Computed values

- clean cation-polar (A) GaAs(111)-2×2 surface, reaction Al(CH3)3(g) → Al(CH3)2* + CH3* (dissociative adsorption; Al(CH3)2 goes to the As atom and CH3 to the Ga atom) at two bonded surface atoms (bare Ga and bare As), cell cross-section 1.66 nm² parallel to the surface: r²SCAN+rVV10 q_Bader of the reacting Ga atom at the TS 0.86 e, q_Bader of the reacting As atom at the TS -1.12 e, q_Bader of the reacting Al atom at the TS 2.30 e, q_Bader of the reacting C atom at the TS -0.49 e
- clean GaSb (110) facet, reaction SbH3(g) → SbH2* + H* (dissociative adsorption; SbH2 goes to the Ga atom and H to the Sb atom) at two bonded surface atoms (bare Ga and bare Sb), cell cross-section 1.58 nm² parallel to the surface: r²SCAN+rVV10 q_Bader of the reacting Ga atom at the TS 0.38 e, q_Bader of the reacting H atom at the TS -0.29 e
- clean GaP(110) surface, etch step *GaBr2 + Br2(g) → *GaBr2-Br + Br (on 1 P), where Br is shared with Ga (Br2 splitting its Br-Br bond; once the site has reacted with 2 Br2), computational cell spanning 1.25 nm² in the surface plane: r²SCAN+rVV10 (remark: the molecule first splits at other atoms; the saddle covers only a later part of the step; charges from the smooth valence density) q_Bader(reacting Ga) at the TS 1.22 e, q_Bader(reacting P) at the TS -0.67 e
- β-Si3N4(0001) with 6.0 NH2 and 6.0 NH per nm², reaction N-GaMe2* + NH3 + NH3 → N-GaMe(NH2)* + CH4 + NH3 (co-reactant's ligand exchange; following N-H* + GaMe3 → N-GaMe2* + CH4; the grafted Ga is bonded to one N and one NH2 of the surface), 1.50 nm² cell: r²SCAN+rVV10 (remark: charges from the smooth valence density) QTAIM charge on the reacting Ga atom at the transition state 1.50 e, QTAIM charge on the reacting C atom at the transition state -0.40 e
- clean GaN(10-10), reaction N2H4 → NHNH2* + H* (dissociative adsorption), cell cross-section 0.99 nm² parallel to the surface: r²SCAN+rVV10 q_Bader of the reacting Ga atom at the TS 1.65 e, q_Bader of the reacting H atom at the TS 0.50 e